DFT results

crystal & system & theory & silicon–fluorine bond length [Å] & distance from Si to its nearest bonded O neighbour [Å] & length of the longest silicon–oxygen bond [Å] & d(Si–N_ads) [Å] \\
\hline
SiO2(101) (α-cristobalite, 4.9 F nm⁻²) & surface Si atom (bonded to F and 3 O, and to N of the adsorbate; 1.2 Å below the adsorbate-free surface's top heavy atom) beside intact adsorbed Sn(NMe2)4, adsorption density 0.61 nm⁻² & r2SCAN+rVV10 & 1.64 & 1.64 & 1.71 & 1.99 \\